At the DFT-PBEsol level, F at the Σ3 (111)[1-10] symmetric tilt grain boundary (coherent twin) in fcc Cu (1.51 solute atoms per nm²) (remark: the same calculation in r2SCAN missed its lab check; the solute's site lies off the boundary plane) shows an impurity segregation energy at its preferred segregation site, relative to its preferred site in bulk copper (negative if bound) of 0.00 eV.